Q: What does r2SCAN+rVV10 give for a neutral vacancy on the Cu sublattice (VCu) in BaCuO6I [#149] (54-atom simulation cell)?
A: The M_tot per cell is 7 Bohr magnetons and the largest on-site spin moment is 1.011 Bohr magnetons.

Q: What does AM05 give for ZrCo2Ni4 [#139]?
A: The magnetization M is 0.52 μB per atom.

Task: estimate the HSE06 hybrid DFT result for the (1 0 0) face of Li2RaSiS4 [#121] (slab thickness = 13.2 Å).
Answer: calculated lowest direct bandgap 3.775 eV

Task: estimate the r2SCAN+rVV10 result for RuRh3 [#194].
Answer: density of states within about 0.2 eV of the Fermi energy 1.373 states/eV per atom

Task: estimate the MACE-MPA-0 (machine-learned potential) result for the (10-10) face of Sr2Zn6Ga3 [#189] (slab thickness = 20.0 Å).
Answer: E_surf 0.63 J/m²

Task: estimate the r2SCAN meta-GGA result for Ca3Pd2Sn3 [#2].
Answer: density of states within about 0.4 eV of the Fermi energy 0.371 states/eV per atom

In experiments on Co3Si (phase not stated), the band gap is 0 eV (metallic, no gap).
Task: estimate the HSE06 hybrid DFT result for Co3Si [#140].
Answer: calculated electronic band gap 0.00 eV

Task: estimate the AM05 result for Mo2GaC MAX phase.
Answer: density of states within about 0.4 eV of the Fermi energy 0.586 states/eV per atom

Task: estimate the DFT (PBEsol) result for Cr5MnRh6 [Cmmm] (remark: not the ground state; doubtful).
Answer: lattice parameter a 3.724 Å, b lattice parameter 11.27 Å, lattice constant c 7.226 Å, calculated density 10.21 g/cc, avg. NN distance r_NN 2.590 Å and shortest nearest-neighbor distance 2.577 Å

Q: What does r2SCAN meta-GGA give for RhCo3Ni2Al6 [#69]?
A: The density of states within about 0.4 eV of the Fermi energy is 0.272 states/eV per atom, the spin polarization around the Fermi energy is 19.02 % and the largest on-site spin moment is 1.116 Bohr magnetons.

Task: estimate the HSE06 hybrid DFT result for Ga3AlNP3 [#156].
Answer: calculated largest eigenvalue gap in the neighborhood of the Fermi level 0.308 eV and calculated occupied-unoccupied gap 0.308 eV

As measured, CoPt3 (Pm-3m) has an ordered moment of 1.64 μB (Cu3Au type, for Co, atomically ordered).
Q: What does DFT (PBEsol) give for CoPt3 [Pm-3m]?
A: The density of states within about 0.2 eV of the Fermi energy is 1.364 states/eV per atom, the Fermi velocity averaged over the Fermi surface is 3.367 10⁵ m/s, the spin polarization around the Fermi energy is -40.00 % and the largest on-site spin moment is 1.943 Bohr magnetons.